DFT results

1. amorphous WO3 surface bearing 4.1 OH groups per square nanometer, a model of the native oxide on W metal, reaction O-H* + MoCp2H2 → O-MoH(C5H5)2* + H2 (MoCp2H2 = bis(cyclopentadienyl)dihydridomolybdenum), 1.46 nm² supercell: HSE06-D3(BJ)//r2SCAN+rVV10 (remark: r2SCAN+rVV10 missed its lab check on barriers; from a constrained structure, not a true saddle; its electronic state is in doubt; one patch of a glass that a learned potential made) activation barrier (from the adsorbed state) 2.72 eV, transition-state energy (relative to the separated reactants) 1.35 eV
2. bare C54-TiSi2(001) slab, reaction MoO2Cl2 → MoOCl2* + O* at a full inhibitor layer of ethanol (bound by EtOH → C2H5O* + H*; 5.1 per nm²), surface cell area 1.57 nm², p = 10 Pa: transition-state theory on optB88-vdW//r2SCAN+rVV10 (remark: not checked against measurements; from a constrained structure, not a true saddle; the inhibitors move aside, over an unknown barrier; the product can fall back, so it assumes a further step that takes 1 s; the slab has a lower form; the top may be a constrained point on the way into the layer; with estimated vibrations) log10 of the net rate per site in s⁻¹, ignoring competing reactions (250 °C) 0.4, log10 of the net rate per site in s⁻¹, ignoring competing reactions (400 °C) -2.5, log10 of the net rate per site in s⁻¹, ignoring competing reactions (550 °C) -4.5
3. beta-Ga2O3 (C2/m), N on O's site next to a vacancy of Ga, charge -1, spin 1/2, on the Ga site with 4 O at a mean 1.84 Å and the O site with 3 Ga at a mean 1.87 Å, about C1 symmetry, nucleus: Ga with 6 O at 1.93 to 2.05 Å, 2.9 Å from the atom with the most spin: DD-PBE0 on HSE06 geometries (remark: this charge is never the stable one; the isotropic part lacks core polarization) isotropic ⁶⁹Ga hyperfine coupling a 15.6 MHz, axial ⁶⁹Ga hyperfine coupling b (A∥ = a + 2b) 2.35 MHz
4. nitrided SiO2/4H-SiC (polar faces), Si atom (bonded to 1 O at 1.65 Å and 3 C at 1.87 to 1.88 Å; 0.7 Å into the 4H-SiC from the interface at the Si face (0001) of 4H-SiC) in a stack: HSE06 hybrid DFT (remark: one small model of the interface) intrinsic-atomic-orbital (IAO) charge of Si (ground state) 1.27 e
5. a-Ta2O5 with a surface OH coverage of 4.7 per nm², reaction O-H* + Hf(MeCp)2Me(OMe) → O-Hf(MeCp)2(OMe)* + CH4 (Hf(MeCp)2Me(OMe) = methoxo(methyl)bis(methylcyclopentadienyl)hafnium), 1.27 nm² supercell: ωB97M-V//r2SCAN+rVV10 (remark: not checked against measurements; one patch of a glass that a learned potential made; the slab has a lower form) reaction energy (from the separated reactants to the adsorbed products) -3.36 eV, reaction energy (from the separated reactants to the separated products) -3.13 eV, desorption energy of the gaseous product 0.23 eV
6. bare RuAl(110), C atom (in C2CoNO3; bonded to O and Co, and to 2 Ru and Al of the surface) of reacted Co(CO)3(NO) (split into C2CoNO3 (on Al and Ru) and CO (on Ru)), coverage 1.00 per nm²: RPBE ΔSCF on r2SCAN+rVV10 geometries (remark: its lab check passed, but had no case like this; other products may be lower) core-level C 1s binding energy (from the Fermi level, calibrated to one measured line) 285.28 eV
7. gas-phase reaction ReO3(OH) → ReO3 + OH: PBE0-D3(BJ) Re-O distance to the leaving ligand in the reactant 1.857 Å, total Wiberg-Mayer bond order to the leaving ligand 0.82, relaxed force constant of the bond that breaks 467 N/m, Bader charge on the leaving ligand in the reactant -0.49 e, electronic dissociation energy to unrelaxed fragments 463 kJ/mol
8. dissociation of adsorbed AlCl2 into adsorbed AlCl and Cl on Rh(111): rev-vdW-DF2 Al-Cl distance in the transition state (breaking bond) 2.38 Å, magnitude of the transition state's imaginary frequency (rigid slab) 50 cm-1, net Bader charge on the adsorbate in the transition state 0.66 e, zero-point correction to the forward barrier -0.01 eV
9. interstitial H in amorphous In-Ga-Zn oxide (In:Ga:Zn = 3:1:2), 168-atom sample no. 2, Fermi level at the conduction band minimum, against ½H2: HISS (remark: a learned potential made the glass; the activation energy is too high, to judge by measurements; the highest saddle's energy is only estimated) lowest formation energy plus long-range migration barrier (charge +1) 0.39 eV
10. neutral C atom interacting with a neutral Ca atom in vacuum, lowest state found, impact parameter b = 0, vs. Ecm: scalar-relativistic ωB97M-V (remark: not checked against measurements) distance of closest approach (at 1000 eV) 0.3211 Å, distance of closest approach (at 3000 eV) 0.1922 Å
11. methylated amorphous SiO2 (a model of SiOCH), with 2.8 Si-CH3 and 1.4 OH per nm², carrying the product of O-H* + Ru(cymene)(chd) → O-Ru(cymene)(chd·H)*, reaction Ru(cymene)(chd·H)* + H2 → Ru(chd·H)(H2)* + cymene (with further changes of bonds), surface cell area 1.45 nm², p = 10 Pa: transition-state theory on r2SCAN+rVV10 (remark: not checked against measurements; a lower path may exist; one patch of a glass that a learned potential made; other bonds change too; the slab may have a lower form; with estimated vibrations) log10 of the net rate per site in s⁻¹, ignoring competing reactions (150 °C) -13.5, log10 of the net rate per site in s⁻¹, ignoring competing reactions (250 °C) -10.2, log10 of the net rate per site in s⁻¹, ignoring competing reactions (350 °C) -7.9, log10 of the net rate per site in s⁻¹, ignoring competing reactions (450 °C) -6.3
12. N2H4(a) → NH2NH(a) + H(a) on the Mo(110) surface with a preadsorbed oxygen density of 10.7 atoms/nm², surface cell area 1.12 nm²: optB88-vdW//rev-vdW-DF2 (remark: the same calculation in rev-vdW-DF2 missed its lab check on clean surfaces' barriers; the layer has a lower arrangement that the search missed; the barrier may be too high, as the path starts above the reactants' lowest state) activation barrier from the adsorbed reactant 1.11 eV, energy of the transition state less that on the clean surface, both relative to the gas 0.24 eV